First-principles data

1. CoTh2Br2 (C2/m, #12): r2SCAN+rVV10 quadrupole coupling size (Th) 1800 MHz, highest NQR line (Th) 498 MHz, field gradient Vzz (Br) -2.34 ×10²¹ V/m², field gradient's asymmetry (Br) 0.79, quadrupole coupling size (Br) 17.5 MHz, highest NQR line (Br) 9.61 MHz
2. NiAu2GaO6 (C2/c, #15): r2SCAN+U quadrupole coupling size (Ga) 32.6 MHz, highest NQR line (Ga) 17.1 MHz
3. NaPdAlF6 (P-31c): DFT-r2SCAN quadrupole coupling size (Al) 1.07 MHz, highest NQR line (Al) 0.322 MHz, field gradient Vzz (F) -7.78 ×10²¹ V/m², field gradient's asymmetry (F) 0.58
4. CaCoRhAs2 (I-4m2): DFT-r2SCAN quadrupole coupling size (As) 90.8 MHz, highest NQR line (As) 45.5 MHz
5. CsAu3S2 (P-3m1): r2SCAN+rVV10 quadrupole coupling size (S) 0.148 MHz, highest NQR line (S) 0.074 MHz
6. Mg2In3TiS8 (R-3m, #166): DFT-r2SCAN quadrupole coupling size (In) 37.7 MHz, highest NQR line (In) 6.28 MHz, field gradient Vzz (Ti) -7.37 ×10²¹ V/m², field gradient's asymmetry (Ti) 0.00, quadrupole coupling size (Ti) 44.0 MHz, highest NQR line (Ti) 9.43 MHz
7. Ca2InBi4 (I4/mmm): r2SCAN+rVV10 quadrupole coupling size (In) 76.2 MHz, highest NQR line (In) 12.7 MHz, field gradient Vzz (Bi) -66.9 ×10²¹ V/m², field gradient's asymmetry (Bi) 0.77, quadrupole coupling size (Bi) 683 MHz, highest NQR line (Bi) 108 MHz
8. Bi6NbO12 (R-3, #148): DFT-r2SCAN quadrupole coupling size (Nb) 5.53 MHz, highest NQR line (Nb) 0.921 MHz
9. YHfCu2Ga2 (P-6m2, #187): DFT-r2SCAN quadrupole coupling size (Ga) 41.0 MHz, highest NQR line (Ga) 20.5 MHz
10. Th3Bi4 (I-43d, #220): r2SCAN+rVV10 quadrupole coupling size (Bi) 70.8 MHz, highest NQR line (Bi) 11.8 MHz
11. Cs3SI (Pnma): r2SCAN+rVV10 quadrupole coupling size (I) 40.6 MHz, highest NQR line (I) 10.8 MHz
12. Sr2MnMoO6 (I4/m, #87): r2SCAN+U quadrupole coupling size (Mn) 2.59 MHz, highest NQR line (Mn) 0.774 MHz, field gradient Vzz (Mo) 2.24 ×10²¹ V/m², field gradient's asymmetry (Mo) 0.03, quadrupole coupling size (Mo) 1.19 MHz, highest NQR line (Mo) 0.358 MHz